DFT results

Calculations on GeO₄Zr (I4₁/amd) with PBEsol yield a crystallographic density D_x of 5.37 g/cm3.
With r2SCAN, we obtain for Co₂Ge₂NbSi₂Y (Immm) a crystallographic density D_x of 6.77 g/cm3, an E_coh of 5.25 eV atom⁻¹ and a density of states at the Fermi energy of 0.451 per eV per atom.
With r2SCAN, we obtain for BaInSnH (P3m1) a crystallographic density D_x of 5.75 g/cm3, an energy above the convex hull of competing phases of -27 meV/atom and an E_coh of 3.10 eV atom⁻¹.
Calculations on LaPt2Cd2 (I4/mmm) with r2SCAN yield a crystallographic density D_x of 11.40 g/cm3, an energy above the convex hull of competing phases of -11 meV/atom, an E_coh of 4.28 eV atom⁻¹ and a density of states at the Fermi energy of 0.45 per eV per atom.
With r2SCAN, we obtain for CuMg₂ (Fddd) a crystallographic density D_x of 3.50 g/cm3, an energy above the convex hull of competing phases of -32 meV/atom, an E_coh of 2.53 eV atom⁻¹ and a density of states at the Fermi energy of 0.28 per eV per atom.
Calculations on Sb₂SnSr (P4/mmm) with r²SCAN+rVV10 yield a crystallographic density D_x of 6.52 g/cm3, an E_coh of 3.23 eV atom⁻¹ and a density of states at the Fermi energy of 0.519 per eV per atom.
With r2SCAN, we obtain for CaIn₂Rh (Cmcm) a crystallographic density D_x of 6.97 g/cm3, an energy above the convex hull of competing phases of -33 meV/atom, an E_coh of 3.71 eV atom⁻¹ and a density of states at the Fermi energy of 0.46 per eV per atom.
With r2SCAN, we obtain for C15 CaNi₂ (Fd3̄m) a crystallographic density D_x of 5.80 g/cm3, an energy above the convex hull of competing phases of -4 meV/atom, an E_coh of 3.92 eV atom⁻¹ and a density of states at the Fermi energy of 0.74 per eV per atom.
With PBE, we obtain for AlB2-type B₂Ti (P6/mmm) a crystallographic density D_x of 4.50 g/cm3, an energy above the convex hull of competing phases of -334 meV/atom, an E_coh of 6.99 eV atom⁻¹ and a density of states at the Fermi energy of 0.13 per eV per atom. As measured, it has a density of 4.5 g/cm³ (pore-free) and a cohesive energy of 445 kcal/mol, or 6.43 eV per atom (derived from the formation enthalpy).
With r2SCAN, we obtain for Ir₅P₂ScTi (P4/mmm) a crystallographic density D_x of 14.09 g/cm3, an energy above the convex hull of competing phases of -25 meV/atom, an E_coh of 6.64 eV atom⁻¹ and a density of states at the Fermi energy of 0.27 per eV per atom.
Calculations on BaSn₃ (Pm3̄m) with PBE yield a crystallographic density D_x of 6.61 g/cm3, an energy above the convex hull of competing phases of 82 meV/atom, an E_coh of 3.24 eV atom⁻¹ and a density of states at the Fermi energy of 0.25 per eV per atom.
Calculations on BaO₄SbSr (P1) with r²SCAN+rVV10 yield a crystallographic density D_x of 5.90 g/cm3, an energy above the convex hull of competing phases of 118 meV/atom and an E_coh of 5.09 eV atom⁻¹.